Calculated properties

With DFT (PBEsol), we obtain for CsRbKSb (F$\bar{4}$3m) an E$_{form}$ of -0.40 eV/atom.
Calculations on In$_{4}$As$_{3}$Bi (P$\bar{4}$3m) with PBEsol+D3(BJ) yield an E$_{form}$ of -0.04 eV/atom.
Calculations on Ru$_{3}$Si$_{2}$ (P$\bar{3}$m1) with DFT (PBEsol) yield an E$_{form}$ of -0.35 eV/atom.
Calculations on GaSb$_{3}$N$_{3}$As (P3m1) with PET-OMAD-S (machine-learned potential) yield an E$_{form}$ of 0.31 eV/atom.